Simulation summary

K₃Pu₃SnS₈ in R-3m by r2SCAN+rVV10 => spin polarization of the current -50 %
KTi8O16 in P-1 by r2SCAN+U => spin polarization of the current 100 %
Rb2PuTa2O7 in I4/mmm by r2SCAN+U => spin polarization of the current -26 %
Gd₂CoSiI₂ in P3m1 by r2SCAN+rVV10 => spin polarization of the current -18 %